{"compound": "non-crystalline In-Zn oxide of metal composition In:Zn = 5:1", "system": "In atom (bonded to 5 O; 2.62 Å from the defect) at an O vacancy holding two H (charge +2; as one H on metal and a hydroxyl; the missing O was bonded to 3 In; nearest metals In at 1.9 Å, In at 2.2 Å, In at 2.7 Å, In at 3.1 Å and In at 3.3 Å)", "method": "DFT-r2SCAN", "remark": "such values missed their lab check, which had only other elements; a learned potential made the glass", "quadrupole coupling constant C_Q of ¹¹⁵In [MHz]": 253, "asymmetry parameter η of the electric field gradient tensor": 0.44}
{"compound": "IrO₂", "space_group": "P4₂/mnm", "system": "Pt at the Ir position", "method": "DFT-r2SCAN", "remark": "not checked against measurements", "solution energy of Pt relative to bulk Pt and bulk Ir [eV]": 1.11}
{"compound": "Mo_W defect in freestanding single-layer 2H-WS₂ at −2% biaxial strain", "method": "rev-vdW-DF2", "q at EF = E_VBM + Eg/2 [e]": 0.00}
{"compound": "amorphous In-Ga-Zn oxide (In:Ga:Zn = 4:1:1)", "system": "O atom (bonded to 2 In, 1 Ga and 1 Zn; 3.07 Å from the defect) at an O vacancy (charge +2; the missing O was bonded to 3 In; nearest metals In at 2.3 Å, In at 2.4 Å, In at 2.8 Å, In at 3.6 Å and In at 3.6 Å)", "method": "HSE06 on r2SCAN geometries", "remark": "such values missed their lab check; a learned potential made the glass; includes a lasting rearrangement of the glass", "¹⁷O NMR quadrupolar coupling parameter C_Q [MHz]": -3.76}
{"compound": "C_Si with additional H in the near-interface region of SiO₂/4H-SiC(112̄0)", "system": "2.3 Å into the 4H-SiC from interface 1", "method": "DFT-r2SCAN", "remark": "one site in one model; not checked against measurements", "passivation reaction energy referenced to H₂ molecules, with the Fermi level at midgap of 4H-SiC (negative = exothermic) [eV]": 0.31}
{"compound": "amorphous SiO2 with 4.1 OH per nm²", "system": "band of the bend of OH bonded to Si (the lower in wavenumber of 2 such; 3 modes per cell) at the reacting site before the step O-H* + O-Ru(C5H5)* → (O)2Ru* + CpH (earlier: RuCp2 binds at O-H and loses Cp as CpH), 1.5 nm² cell", "method": "DFT-PBEsol", "remark": "not checked against measurements; one small patch, and a learned potential made the glass", "integrated IR absorption intensity per cell, polarised along the surface normal [km/mol]": 87}
{"compound": "non-crystalline In-Zn oxide of metal composition In:Zn = 1:2", "system": "Zn atom (bonded to 5 O; 3.92 Å from the defect) at interstitial H (charge -1; as H on metal; nearest metals Zn at 1.6 Å, In at 1.9 Å, Zn at 2.1 Å, Zn at 2.6 Å and Zn at 3.2 Å)", "method": "LAK on r2SCAN geometries", "remark": "such values missed their lab check; a learned potential made the glass; usually not the lowest form at this charge", "C_Q (e²qQ/h) of ⁶⁷Zn [MHz]": -12.0}
{"compound": "cubic BN (F-43m) with Si on 3.12% of the B sites (2.7×10²¹ cm⁻³)", "system": "periodic array of neutral dopants, at the undoped r2SCAN lattice", "method": "DFT-r2SCAN", "remark": "not checked against measurements", "spin-orbit correction to the Fermi energy measured from the conduction band minimum of the undoped host with rigid bands at the same electron density [eV]": 0.000}
{"compound": "alpha-Al2O3", "space_group": "R-3c", "system": "Hf on Al's site next to a vacancy of Al, charge -1, spin 1/2, about C1 symmetry, nucleus: Al with 6 O at 1.85 to 1.94 Å, 1.89 Å from the atom with the most spin", "method": "PBEsol on HSE06 geometries", "aluminum-27 nuclear quadrupole coupling eQV_zz/h [MHz]": -2.86, "Voronoi spin population of the atom [electrons]": -0.003}
{"compound": "(CH₃)₂NNH₂(ads) → CH₃N(CH₂)NH₂(ads) + H(ads) on Mo(110) at a (CH₃)₃CN precoverage of 2.9 nm⁻²", "system": "1.75 nm² cell", "method": "rev-vdW-DF2", "remark": "this method missed its lab check on clean surfaces' barriers; any barrier to entering the layer is left out", "transition-state energy referenced to the vapour-phase reactant [eV]": -0.11}
{"compound": "the gas-phase insertion SiCl4 + GeH2 → GeH2ClSiCl3", "method": "PBE0-D3(BJ)//ωB97X-D3(BJ)", "H(products) − H(reactants) at 298 K [kJ/mol]": -167.1}
{"compound": "a shorted capacitor of polar (Pca21) Hf0.5Zr0.5O2 (001) between Ti-ended TiN(111) electrodes", "system": "8 cation planes thick, ordered alloy, rock-salt TiN strained to fit the film, abrupt single-domain model, polarization counted from cubic fluorite, with Sc in place of all the outermost cations and 1/2 O removed for each outermost cation at its top interface, polarized toward the top interface", "method": "RPBE on r2SCAN+rVV10 geometries", "remark": "not checked against measurements; electrons in the film probably pin an interface's barrier; the film became distorted at an interface; the reference film became distorted at an interface", "top-interface CBO shift from the stoichiometric-interface value [eV]": 0.01}